Computed values

| Compound | Space group | Case | Method | Ionization potential [eV] |
|---|---|---|---|---|
| alpha-CsHF2(100) surface | - | terminated by F over CsH, from the bulk band edges | HSE06 | 8.95 |
| ZnAlPS | R3m | (11-20) surface, ending in ZnAlPS over ZnAlPS, from the bulk band edges | HSE06 | 6.32 |
| CH3NH3AsO2·H2O(101) surface | P2_1 | terminated by half a layer of H over 2 H, N (out of HN) and C, from the bulk band edges | r2SCAN+rVV10 | 4.72 |
| Mo1 O7 Te1 Zn2(001) surface | P2_1 | terminated by ZnO over O, from the bulk band edges | HSE06 | 8.14 |